First-principles data

At the PET-OMAD-S+D3(BJ) (machine-learned potential) level, trigonal Sn3S2Se4 (P3m1, no. 156) (remark: doubtful: it relaxed to a cell whose proportions differ from the given one's by over 8%) shows a formation energy of -0.4 eV/atom.
At the r2SCAN meta-GGA level, ZrNbTi2Si4 (Pmm2) shows a formation energy of -0.5 eV/atom.
According to rev-vdW-DF2, SnZn3Te4 (P4/mmm) has a formation energy of -0.2 eV/atom.
According to DFT (PBE), rhombohedral Hf2CO (R-3m, no. 166) has a formation energy of -1.8 eV/atom.
At the rev-vdW-DF2 level, rhombohedral Li2Ag (R3m, no. 160) shows a formation energy of -0.1 eV/atom.
At the DFT (PBEsol) level, orthorhombic Cu2InAlO4 (Imm2, no. 44) shows a formation energy of -1.6 eV/atom.
At the DFT (PBE) level, cubic Na3LiBr4 (P-43m, no. 215) shows a formation energy of -1.6 eV/atom.
At the DFT (PBEsol) level, Y3Sc4InN8 (Pmmm) shows a formation energy of -1.6 eV/atom.
At the DFT (PBEsol) level, Mg3Zn4O7 (Imm2) shows a formation energy of -2.0 eV/atom.
According to PET-MAD-S 1.6 (machine-learned potential), orthorhombic VTiSi2 (Cmmm, no. 65) has a formation energy of -0.4 eV/atom.
At the PET-OMat-S (machine-learned potential) level, Rb2Sr2Cl3I3 (Pmmm) shows a formation energy of -2.0 eV/atom.
At the DFT (PBE) level, tetragonal TiNb3Ir8 (P-4m2, no. 115) shows a formation energy of -0.3 eV/atom.
At the DFT (PBE) level, rhombohedral GaAlO3 (R32, no. 155) (remark: doubtful: it includes the strain energy of another functional's geometry) shows a formation energy of -2.4 eV/atom.
According to r2SCAN meta-GGA, orthorhombic stannous oxide (SnO) (Cmc21, no. 36) (remark: doubtful: it includes the strain energy of another functional's geometry) has a formation energy of -1.3 eV/atom. As measured, SnO (P4/nmm) has a formation enthalpy of -285.8 kJ/mol (298 K).
At the DFT (PBEsol) level, orthorhombic ScGaN2 (Imma, no. 74) shows a formation energy of -1.1 eV/atom.
At the r²SCAN+rVV10 level, monoclinic SnCdS2 (Cm, no. 8) (remark: doubtful: it includes the strain energy of another functional's geometry) shows a formation energy of -0.6 eV/atom.
According to DFT (PBEsol), tetragonal Pb2HfRuO6 (I4/m, no. 87) has a formation energy of -1.9 eV/atom.
According to DFT (PBE), trigonal Ga3NPAs (P3m1, no. 156) has a formation energy of -0.2 eV/atom.
According to PET-OMat-S (machine-learned potential), TaNbP2 (Cm) has a formation energy of -1.0 eV/atom.
According to r2SCAN meta-GGA, orthorhombic bismuth orthoniobate (BiNbO4) (Cmmm, no. 65) (remark: doubtful: it includes the strain energy of another functional's geometry) has a formation energy of -2.1 eV/atom.
According to MACE-MPA-0 (machine-learned potential), orthorhombic Mg5S3SeTe (Imm2, no. 44) has a formation energy of -1.3 eV/atom.
At the DFT (PBEsol) level, monoclinic Ge2Si5C (Pm, no. 6) (remark: doubtful: it includes the strain energy of another functional's geometry) shows a formation energy of 0.3 eV/atom.
At the DFT (PBEsol) level, Sr3O2Te (P-3m1) shows a formation energy of -2.2 eV/atom.
At the PBE+U level, monoclinic Li3Ni4SbO8 (C2/m, no. 12) shows a formation energy of -1.7 eV/atom.